Computed values

## sapphire (Al2O3), As_Al defect, defect charge -2, As in a relaxed off-site position, scattering by free carriers excluded, 1e20 defects per cm³, mean over crystal directions
PBEsol (partly with r²SCAN force constants) + T-matrix and Boltzmann transport results
remark: the same calculation in r2SCAN missed its lab check on dopants that give free carriers
lattice thermal conductivity at 300 K (with only the defect's mass change): 31.3 W/(m K)

## amorphous Ga-Zn-O with Ga:Zn = 5:1, O atom (bonded to 4 Ga; 2.98 Å from the defect) at an O vacancy holding one H (charge -1; as H on metal; the missing O was bonded to 2 Ga and 1 Zn; nearest metals Ga at 1.2 Å, Ga at 1.8 Å, Zn at 2.5 Å, Ga at 3.3 Å and Ga at 3.3 Å)
r²SCAN results
remark: such values missed their lab check; a learned potential made the glass; metals trap two of the electrons, and in HSE06 such forms are almost never as stable as charge +1
quadrupole coupling C_Q of ¹⁷O: 2.14 MHz
field-gradient asymmetry η: 0.20

## two-atom system of uncharged He and In in free space, energetically lowest electronic state obtained
scalar-relativistic r²SCAN results
highest occupied orbital energy (0.3 Å apart): -5.29 eV
highest occupied orbital energy (0.35 Å apart): -5.24 eV
highest occupied orbital energy (0.4 Å apart): -5.24 eV
highest occupied orbital energy (0.45 Å apart): -5.23 eV
highest occupied orbital energy (0.5 Å apart): -5.21 eV
highest occupied orbital energy (0.6 Å apart): -5.10 eV

## gaseous GaMe2(OAc)⁺, doublet, cation of: (acetato)dimethylgallium
ωB97X-D3(BJ) results
Hirshfeld charge on the Ga atom: 0.67 e
least positive Hirshfeld charge on one methyl ligand: 0.06 e
most positive Hirshfeld charge on one methyl ligand: 0.28 e
Hirshfeld charge on the acetato ligand: -0.01 e
Hirshfeld spin population on the Ga atom: 0.14
lowest Hirshfeld spin population on one methyl ligand: 0.12

## two-atom system of uncharged Co and Kr in free space, sign convention: + for a positive Kr end, state: lowest found
scalar-relativistic r²SCAN results
dipole moment (0.6 Å apart): -1.18 D
dipole moment (0.7 Å apart): -0.82 D
dipole moment (0.8 Å apart): 1.89 D
dipole moment (0.9 Å apart): 0.63 D
dipole moment (1 Å apart): -0.32 D
dipole moment (1.1 Å apart): -0.81 D

## surface reaction CHCHCCHCH_ads → CHCHCCHC_ads + H_ads on single-crystal Ni(111)
rev-vdW-DF2 results
remark: this method missed its lab check
activation barrier from the adsorbed reactant: 0.72 eV

## dissociative attachment (e + AsF → As + F⁻, gas phase)
r²SCAN-D4//ωB97X-D3(BJ) results
remark: not checked against measurements
thermochemical threshold energy at 0 K: 1.00 eV

## product complex of the vapor-phase ligand redistribution NiCl2 + AlH3 → NiHCl + AlH2Cl, spin multiplicity 3
ωB97X-D3(BJ) results
entropy at 298 K and 1 bar relative to the separated reactants: -132.0 J/(mol K)
Ni-Al distance (additional bond between the two reactants): 2.45 Å
Ni-Al Mayer bond order (additional bond between the two reactants): 0.24
Ni-H distance (additional bond between the two reactants): 1.75 Å
Ni-H Mayer bond order (additional bond between the two reactants): 0.38
Cl-Al distance (additional bond between the two reactants): 2.21 Å

## zinc-blende BP, Si_B defect
HSE06 + a hydrogenic model with r²SCAN's band mass results
remark: this method missed its lab check
transition level above valence band (+1/0): 1.91 eV
transition level below conduction band (+1/0): 0.06 eV

## elementary step Si(CH3)3* + * → Si(CH3)2* + CH3* on Cu(111)
RPBE//rev-vdW-DF2 results
remark: not checked against measurements
reaction energy (each species adsorbed separately): 0.92 eV

## baddeleyite (ZrO2), N_O-H_i complex, charge 0, on the O site with 3 Zr at 2.05 to 2.16 Å, atom: O with 4 Zr at 2.13 to 2.28 Å and 1 N at 2.60 Å, 2.6 Å from the defect
r²SCAN ΔSCF results
remark: such values missed their lab check
core-level O 1s binding-energy shift (relative to the same site in the perfect crystal): -0.14 eV
core-level O 1s binding-energy shift (relative to the mean over O's sites in the perfect crystal): 0.09 eV
initial-state part of the O 1s shift (relative to the same site in the perfect crystal): -0.10 eV
final-state (screening) part of the O 1s shift (relative to the same site in the perfect crystal): -0.04 eV

## gaseous Si(OH)(OtBu)2⁻, singlet, anion of: bis(tert-butoxo)(hydroxo)silicon
ωB97X-D3(BJ) results
zero-point energy: 7.247 eV

## cuprite Cu2O, Pt_Cu defect
r²SCAN results
distance from the Pt atom to its nearest neighbour, O (charge +1): 2.04 Å
displacement of the Pt atom from the lattice site (charge +1): 0.01 Å
distance from the Pt atom to its nearest neighbour, O (charge 0): 2.05 Å
displacement of the Pt atom from the lattice site (charge 0): 0.01 Å
distance from the Pt atom to its nearest neighbour, O (charge -1): 2.05 Å
displacement of the Pt atom from the lattice site (charge -1): 0.01 Å

## aqueous cleavage of the Si-O bond of Si(OH)2-O in the ring Si(OH)2O(Si(OH)2O)2 (a cluster model of strained SiO2) by acid hydrolysis with H3O⁺, with 3 extra explicit water molecules and 1 M etchant, via an associative route
ωB97M-V/SMD//B3LYP-D4 results
remark: this method missed its lab check; probably too high, as the hydronium must stay beside the bond
electronic energy of the product complex relative to the separated reactants: -42.7 kJ/mol

## acetic acid adsorbed on fluorinated rutile TiO2(110), with 5.2 terminal F and 5.2 bridging F per nm², adsorbed as the whole molecule, 0.87 per square nanometre
rev-vdW-DF2//r²SCAN+rVV10 results
remark: not checked against measurements; depends on the slab's thickness; the surface is metastable, as it has a lower form
adsorption energy (negative if bound): -0.39 eV

## second transition state in the aqueous cleavage of the Si-Si bond of SiH2(OH)-Si(OH)3 (a cluster model of silicon) by F⁻, 3 further explicit waters, etchant at 1 mol/L, associative path; at this point: Si-Si breaks
B3LYP-D4/C-PCM results
Si-Si distance (bond to the leaving group): 3.278 Å
magnitude of the imaginary frequency: 45 cm-1

## gas-phase dissociative ionization e⁻ + SnMe3(dmp) → SnMe2(dmp)⁺ + CH3 + 2 e⁻, dmp: 3-dimethylaminopropyl
PBE0-D3(BJ)//ωB97X-D3(BJ) results
remark: not checked against measurements
thermochemical threshold energy at 0 K: 7.26 eV

## cubic Nb [Im-3m, no. 229], isolated 2.97 nm thick (111) slab, 31 ML thick
RPBE on rescaled r²SCAN geometries results
remark: this method missed its lab check on elements' work functions
work function: 3.68 eV

## F-doped Σ5 (210)[001] symmetric tilt grain boundary of bcc Mo, one solute per 0.89 nm² of boundary area
r²SCAN results
remark: only its sign was checked against measurements
Rice-Wang change in the work of separation per solute atom (negative if embrittling) (solute left where the cleavage finds it): -2.45 eV
change in the work of separation per area (solute left where the cleavage finds it): -0.44 J/m²

## reaction SiH2Cl2* → SiH2Cl* + Cl* on Si-terminated CoSi2(111) precovered with 6.3 CH2CHCH2 per nm², slab area 1.12 × 10⁻¹⁴ cm² per cell
rev-vdW-DF2 results
remark: this method missed its lab check on clean surfaces' barriers; the layer rearranges into a higher form than its reference, and a lower one may exist; the search may have missed a lower arrangement of the layer; the clean surface was searched harder than the layer; only an estimate, as no saddle converged; it binds differently on the clean surface
energy of the transition state less that on the clean surface, both relative to the gas: 6.02 eV

## Ge–Si bond cleavage by aqueous HF2⁻ in Ge(OSiH3)3-SiH3 (a cluster model of SiGe beneath its native oxide), with 3 extra explicit water molecules and 1 M etchant, via an associative route
r²SCAN-D4/SMD//B3LYP-D4 results
remark: this method missed its lab check; the change with temperature is unreliable; B3LYP-D4 and ωB97M-V disagree, so the saddle may be misplaced; ωB97M-V's barriers for Ge and SiGe are far above those from measured etch rates
log10 of the Eyring rate per bond in s⁻¹ (80 °C, 1 mol/L of etchant): -10.1

## PdAl2 [Fm-3m]
RPBE results
remark: not checked against measurements
squared Drude plasma energy: 67.4 eV²

## reaction CH* → C* + H* on Si-terminated NiSi2(111)
harmonic transition-state theory on r²SCAN+rVV10//rev-vdW-DF2 results
remark: the same calculation in rev-vdW-DF2 missed its lab check on barriers
log10 of the forward rate constant in s⁻¹ (200 °C): -4.9
log10 of the forward rate constant in s⁻¹ (300 °C): -1.7
log10 of the forward rate constant in s⁻¹ (400 °C): 0.6
log10 of the backward rate constant in s⁻¹ (300 °C, per site at unit coverages): 7.5

## aqueous etch step in which H2O, aided by the F⁻ ion, breaks the Si-O bond of the SiO2 model cluster SiF3-OSi(OH)3, with 3 extra explicit water molecules and 1 M etchant, via an associative route
ωB97M-V/SMD//B3LYP-D4 results
remark: this method missed its lab check; the vibrations don't confirm a saddle
Gibbs energy of the second transition state relative to the separated reactants (Si-O breaks and H transfer, 25 °C): 18.2 kJ/mol